At the DFT (r2SCAN) level, the O–Si complex (O(i)–Si(Hf)) in m-HfO2 (charge -2, at a 3-fold site of O, C1 symmetry, local vibrational mode: the highest of 3, mainly a stretch of O-Si) shows a fraction of the mode's kinetic energy on one O atom 1.64 Å from the defect Si atom of 0.66, a KE(defect Si)/KE(mode) of 0.15 and a fraction of the mode's kinetic energy on one O atom 1.67 Å from the defect Si atom of 0.15.

At the DFT (r2SCAN) level, the H–Ge complex (H(i)–Ge(Al)) in alpha-Al2O3 (R-3c) (charge 0, C3 symmetry, local vibrational mode: the 2nd highest of 2, a bend or wag of H across its bond to Ge, 2-fold degenerate) shows a KE(defect H)/KE(mode) of 0.92.

According to DFT (r2SCAN), the H–vacancy complex (H(i)–v(Si)) in diamond cubic Si (charge +1, C3v symmetry, local vibrational mode: the 2nd highest of 2, a bend or wag of H across its bond to Si, 2-fold degenerate) has a KE(defect H)/KE(mode) of 0.80 and a kinetic energy fraction of the mode localized on a Si neighbor at 1.48 Å from the defect H of 0.09.

At the DFT (r2SCAN) level, interstitial C next to interstitial H in 4H-SiC (P63mc) (4H polytype, charge +1, Cs symmetry, local vibrational mode: the 6th highest of 6, in a phonon gap) shows a KE(defect C)/KE(mode) of 0.33, a kinetic energy fraction of the mode localized on the larger contributor of the 2 Si neighbors at 1.86 Å from the defect C of 0.13, a lesser of the fractional contributions to the mode kinetic energy from the 2 Si neighbours 1.86 Å away from the C of the defect of 0.11, an E_kin(atom)/E_kin(mode) for one C at 1.34 Å from the defect C of 0.06, a mode KE fraction on one nearby Si of 0.04 and a KE(defect H)/KE(mode) of 0.03.

According to DFT (r2SCAN), the H–Ti complex (H(i)–Ti(Si)) in beta-Si3N4 (charge +1, C1 symmetry, local vibrational mode: the 4th highest of 4, mostly of atoms other than the defect's H, in a phonon gap) has a fraction of the mode's kinetic energy on one N atom 1.07 Å from the defect H atom of 0.53, a mode kinetic energy fraction on the larger contributor of 2 nearby Si atoms of 0.09, a mode KE fraction on one nearby N of 0.08, a modal KE fraction (nearby Si, lower value of 2) of 0.07, a KE(defect H)/KE(mode) of 0.03 and a kinetic energy fraction of the mode localized on a Ti neighbor at 2.27 Å from the defect H of 0.02.

According to DFT (r2SCAN), the H–F complex (H(i)–F(i)) in hexagonal GaN (charge 0, Cs symmetry, local vibrational mode: the 2nd highest of 8, a bend or wag of H across its bond to N) has a KE(defect H)/KE(mode) of 0.93, a fraction of the mode's kinetic energy on one N atom 1.01 Å from the defect H atom of 0.04 and an angle between the c axis and the displacement of the defect H atom of 83 deg.

According to DFT (r2SCAN), Mg incorporated on the Zn sublattice (MgZn) in wurtzite ZnO (charge 0, C3v symmetry, local vibrational mode: the highest of 2, 2-fold degenerate, in a phonon gap) has a fractional contribution of a nearby zinc atom to the kinetic energy of the mode (3rd highest of 3 such contributions) of 0.04.

At the DFT (r2SCAN) level, interstitial H in α-quartz SiO2 (P3221) (charge +1, C1 symmetry, local vibrational mode: the 2nd highest of 2, a bend or wag of H across its bond to O) (remark: may depend on the cell's size and k-points) shows a KE(defect H)/KE(mode) of 0.83, a fraction of the mode's kinetic energy on one O atom 1.00 Å from the defect H atom of 0.09 and an angle between the c axis and the displacement of the defect H atom of 57 deg.

At the DFT (r2SCAN) level, the N–N complex (NO–NO) in ordered Hf0.5Zr0.5O2 (Pc) (polar orthorhombic phase, Hf and Zr in alternate (001) planes, charge +4, at a 4-fold site of O, C1 symmetry, local vibrational mode: the only one, mainly a stretch of N-N) shows a fractional contribution of one of the defect's two nitrogen atoms to the kinetic energy of the mode of 0.51 and a modal KE fraction on the other defect N of 0.49.

According to DFT (r2SCAN), the H–B complex (H(i)–B(Si)) in hafnon (HfSiO4) (charge 0, C1 symmetry, local vibrational mode: the highest of 4, mainly a stretch of O-H) has a KE(defect H)/KE(mode) of 0.94, a fraction of the mode's kinetic energy on one O atom 0.97 Å from the defect H atom of 0.06 and an angle between the c axis and the displacement of the defect H atom of 62 deg.

According to DFT (r2SCAN), interstitial H in 2H-WS2 (P63/mmc) (2H polytype, at the measured lattice, charge -1, Cs symmetry, local vibrational mode: the 3rd highest of 4, a bend or wag of H across its bond to S) has a KE(defect H)/KE(mode) of 0.97, a fraction of the mode's kinetic energy on one S atom 1.48 Å from the defect H atom of 0.02 and an angle between the c axis and the displacement of the defect H atom of 87 deg.